DFT results

Task: estimate the r2SCAN meta-GGA result for Sc(TeO₃)Cl (Pnma, #62).
Answer: calculated minimum direct band gap 4.19 eV and calculated band-gap energy (incl. SOC) 4.05 eV

Task: estimate the HSE06 hybrid DFT result for AgCuCdGeSe₄ (I4̄, #82).
Answer: calculated minimum direct band gap 0.82 eV, calculated band-gap energy (incl. SOC) 0.73 eV and calculated E_g^dir (with SOC) 0.73 eV

Task: estimate the HSE06 hybrid DFT result for Ga₃AlSb₄ (P4̄3m, #215).
Answer: calculated minimum direct band gap 1.10 eV, calculated band-gap energy (incl. SOC) 0.82 eV and calculated E_g^dir (with SOC) 0.86 eV

Q: What does HSE06 hybrid DFT give for CoAl₃O₆ (R3, #146)?
A: The calculated minimum direct band gap is 4.81 eV and the calculated band-gap energy (incl. SOC) is 4.76 eV.